DFT results

| crystal | case | functional | remark | result |
|---|---|---|---|---|
| Si(110) at 1 ML H coverage (one H on every top-layer Si) | reaction Si-H* + HfCl4 → Si-Cl* + HfHCl3, 1.25 nm² cell | r²SCAN+rVV10 | this method missed its lab check on barriers | energy barrier with respect to the adsorbed state 1.38 eV; transition-state energy relative to the separated reactants 1.01 eV |
| bare Mo(110) surface | reaction MoF6 → MoF4* + F* + F* at a full inhibitor layer of butanethiol (bound by BuSH → C4H9S* + ½ H2; 5.9 per nm²), 1.54 nm² cell | rev-vdW-DF2//r²SCAN+rVV10 | not checked against measurements; the inhibitors move aside, over an unknown barrier; the top may be a constrained point on the way into the layer | transition-state energy relative to the separated reactants 0.49 eV |
| amorphous SiO2 with 4.1 OH per nm² | reaction O-[C10H23Si]* + MoO2Cl2 → O-MoOCl2(O[C10H23Si])* at a full inhibitor layer of (dimethylamino)dimethyl(octyl)silane (bound by SiMe2(nOct)(NMe2) + H* → SiC10H23* + C2H7N; 2.8 per nm²), 1.45 nm² cell, gas at 10 Pa | transition-state theory on ωB97M-V//r²SCAN+rVV10 | not checked against measurements; an unconfirmed saddle; one patch of a glass that a learned potential made; the product can fall back, so it assumes a further step that takes 1 s; the slab has a lower form; with estimated vibrations | log10(r_net / s⁻¹) per site at 250 °C, competing reactions neglected -14.3; log10(r_net / s⁻¹) per site at 400 °C, competing reactions neglected -12.5; log10(r_net / s⁻¹) per site at 550 °C, competing reactions neglected -12.6 |
| bare Ru(0001) surface | reaction [C2H4S2]H* + Hf(NMe2)4 → [C2H4S2]Hf(NMe2)3* + HNMe2 (Hf(NMe2)4 = tetrakis(dimethylamido)hafnium) at a full inhibitor layer of 1,2-ethanedithiol (bound by ethanedithiol → C2H5S2* + ½ H2; 3.2 per nm²), less one molecule per cell,, 1.57 nm² cell, gas at 10 Pa | transition-state theory on rev-vdW-DF2//r²SCAN+rVV10 | not checked against measurements; with estimated vibrations | log10(r_net / s⁻¹) per site at 150 °C, competing reactions neglected 2.1; log10(r_net / s⁻¹) per site at 250 °C, competing reactions neglected 0.4; log10(r_net / s⁻¹) per site at 350 °C, competing reactions neglected -0.7 |
| amorphous HfO2 with 6.7 OH per nm² | reaction [C2H5O]* + Hf(MeCp)2Me(OMe) → Me* + [C2H5O]Hf(MeCp)2(OMe) (Hf(MeCp)2Me(OMe) = methoxo(methyl)bis(methylcyclopentadienyl)hafnium) at a full inhibitor layer of ethanol (bound by EtOH + OH* → C2H5O* + H2O; 5.9 per nm²), less one molecule per cell,, 1.19 nm² cell | r²SCAN+rVV10 | not checked against measurements; from a constrained structure, not a true saddle; one patch of a glass that a learned potential made | transition-state energy relative to the separated reactants 1.82 eV; energy barrier with respect to the adsorbed state 2.78 eV |
| clean (100) surface of TiN | reaction [C4H3S]* + Mo(CO)6 → [C4H3S]Mo(CO)5* + CO at a full inhibitor layer of thiophene (bound by thiophene → C4H3S* + ½ H2; 3.9 per nm²), 1.78 nm² cell, gas at 10 Pa | transition-state theory on optB88-vdW//r²SCAN+rVV10 | not checked against measurements; other bonds change too; with estimated vibrations | log10 of the rate constant of the reverse reaction in s⁻¹ at 250 °C 12.9 |
| hydroxylated (0001) surface of wurtzite ZnO with 5.6 bridging OH groups per nm² | reaction Hf(NMe2)4 → Hf(NMe2)3* + NMe2* (Hf(NMe2)4 = tetrakis(dimethylamido)hafnium) at a full inhibitor layer of (dimethylamino)trimethylsilane (bound by SiMe3(NMe2) + H* → SiC3H9* + C2H7N; 2.8 per nm²), less one molecule per cell,, 1.44 nm² cell | rev-vdW-DF2//r²SCAN+rVV10 | not checked against measurements; a lower path may exist; a surface atom is drawn up, over an unknown barrier; from a constrained structure, not a true saddle; the polar slab has an unscreened field; the top may be a constrained point on the way into the layer | transition-state energy relative to the separated reactants 0.04 eV; shift of the transition-state energy by the inhibitor, inhibited less uninhibited surface, each at its best site 2.54 eV |
| bare W(110) surface | MoCl5 adsorbed on a full inhibitor layer of 1-octanethiol (bound by OctSH → C8H17S* + ½ H2; 6.1 per nm²), 1.48 nm² cell | transition-state theory on optB88-vdW//r²SCAN+rVV10 | not checked against measurements; the adsorbed precursor is ionized, so this holds only at about one per cell; with estimated vibrations | Arrhenius parameter Ea of molecular desorption at 400 °C 0.79 eV; log10 of the molecular desorption rate constant in s⁻¹ at 250 °C 9.2; log10 of the molecular desorption rate constant in s⁻¹ at 400 °C 10.9; log10 of the molecular desorption rate constant in s⁻¹ at 550 °C 12.0 |
| amorphous Si₂N₂O with surface coverages of 1.7 nm⁻² for NH₂, 3.4 nm⁻² for OH and 3.4 nm⁻² for NH | reaction N-H* + Mo(PhEt)2 → N-Mo(PhEt)(PhEt·H)* (Mo(PhEt)2 = bis(ethylbenzene)molybdenum), 1.18 nm² cell | HSE06-D3(BJ)//r²SCAN+rVV10 | r2SCAN+rVV10 missed its lab check on barriers; a lower path may exist; crowded by its periodic images; its edge-sharing tetrahedra may be unusually reactive; one patch of a glass that a learned potential made; the slab has a lower form | energy barrier with respect to the adsorbed state 2.57 eV; transition-state energy relative to the separated reactants 1.48 eV |
| amorphous Al2O3 with 7.2 F per nm² | tetrakis(ethylmethylamido)hafnium adsorbed, 2.22 nm² cell | rev-vdW-DF2//r²SCAN+rVV10 | not checked against measurements; includes a rearrangement of the surface; one patch of a glass that a learned potential made; the slab has a lower form | molecular adsorption energy (negative if bound) -2.65 eV |
| bare Cu(111) surface | (cyclopentadienyl)tris(dimethylamido)hafnium adsorbed on a full inhibitor layer of isopropanol (bound by iPrOH → C3H7O* + ½ H2; 3.4 per nm²), less one molecule per cell,, 1.48 nm² cell, gas at 10 Pa | transition-state theory on optB88-vdW//r²SCAN+rVV10 | not checked against measurements; with estimated vibrations | log10 of the equilibrium fractional coverage by the intact molecule at 250 °C, ignoring reactions -3.8 |